DFT results

We ran HSE06 on r²SCAN geometries on a Zn atom (bonded to 4 O at 1.96 to 2.02 Å) in amorphous Ga-Zn oxide (Ga:Zn = 1:5) (defect-free, quenched sample 1) (remark: such values missed their lab check; a learned potential made the glass) and found that its ⁶⁷Zn quadrupole coupling constant (C_Q) is 16.9 MHz.

When the (V_O + Ge_Si) complex in α-quartz silica (charge +1, spin 1/2, about C1 symmetry, nucleus: O with 1 Si at 1.61 Å and 1 Ge at 1.75 Å, 1.75 Å from the atom with the most spin, the 3rd highest in isotropic coupling's size of 3 such) is calculated with HSE06 (remark: this charge is never the stable one), the isotropic ¹⁷O HFCC is -40.5 MHz, the electron–nuclear dipolar coupling constant T for ¹⁷O (A∥ = A_iso + 2T) is -21.7 MHz, the nuclear quadrupole coupling constant of ¹⁷O is -6.06 MHz, the EFG asymmetry parameter η is 0.58, the net unpaired spin inside the atomic Voronoi polyhedron is 0.120 electrons and the spin-up minus spin-down s occupation in the atom's PAW sphere is 0.005 electrons.

We ran r²SCAN on polar orthorhombic (Pca21) ZrO2 with N on 3.12% of the anion sites and H on 3.12% of the anion sites (zero stress, Zr32O60N2H2 supercell, single domain, axis 1 ∥ long axis, axis 3 ∥ P (fluorite reference)) (remark: not checked against measurements) and found that its d33 is -0.8 pm/V, its d31 is -3.4 pm/V, its d32 is -3.1 pm/V, its d15 is -3.2 pm/V, its d24 is 8.2 pm/V and its thin-film piezoelectric coefficient d33,f along c, substrate-clamped is -2.72 pm/V.

We ran transition-state theory on PBE0-D3(BJ) on the gas-phase reaction Co(acac)(C2H4)2 + H2 → CoH(C2H4)2 + Hacac (acac: acetylacetonato) (remark: not checked against measurements; the saddle lies below the separated products; a ground state's spin is unsure; oxidative addition wasn't searched) and found that its log10(k′/s⁻¹), with k′ the pseudo-first-order rate constant at 100 Pa co-reactant and 200 °C is -7.0, its log10(k′/s⁻¹), with k′ the pseudo-first-order rate constant at 100 Pa co-reactant and 300 °C is -5.1 and its log10(k′/s⁻¹), with k′ the pseudo-first-order rate constant at 100 Pa co-reactant and 400 °C is -3.7.